Computed values

trigonal HfTi$_{3}$Si$_{2}$C$_{6}$ (P3m1, No. 156), neutral Si$_\text{Ti}$ center (site 3 of 3), 48 atoms/cell
functional: r2SCAN meta-GGA
average outward displacement of the defect's nearest neighbors: -0.102 Å
largest host-atom relaxation distance: 0.108 Å

triclinic Ca$_{10}$LiIn (P$\bar{1}$, No. 2)
functional: PET-OMat-S (machine-learned potential)
B$_{0}$: 18 GPa